Computed values

Q: What does PBEsol with ACBN0's U's give for MnC4H2N8·6H2O in P-1?
A: The mean U of the most electronegative anion's p shell by ACBN0 is 4.1 eV.